Crystal; Space group; System; experiment; Method; Energy of formation [eV per atom]
Ga16Al15Si2As31; No. 160; -; -; r2SCANh; -0.53
Sc4Nb4F27; No. 2; -; -; r2SCAN; -3.67
Y3ZrN4; No. 65; -; -; r2SCAN+rVV10; -2.05
RbBa2AsO; No. 62; -; -; r2SCAN+rVV10; -1.66
Ir2BeSi; No. 123; -; -; r2SCAN; -0.62
KSr15Ir8Ta8O48; No. 146; -; -; r2SCAN; -2.64
MoO3-II; -; -; MoO3 (Pnma): formation enthalpy -754.3 kJ/mol; r2SCAN+rVV10; -2.08
Zr3Te7; No. 59; -; -; r2SCAN+rVV10; -0.93
ScTaB4; No. 191; no spin; -; r2SCAN; -0.94
Sc2TaC2Br; No. 166; -; -; r2SCAN; -0.90
CdV2F12; No. 4; -; -; r2SCAN+U+rVV10; -2.74
NaY3N3; No. 123; -; -; r2SCAN; -1.49
AlSi7C7N; No. 31; -; -; r2SCAN+rVV10; -0.47
SrCu10MnSb4S13; Fmm2; -; -; HSE06; -0.49
WPt3; No. 8; -; -; r2SCAN; -0.30
Zn3(AsO4)2; No. 14; -; -; r2SCAN; -1.52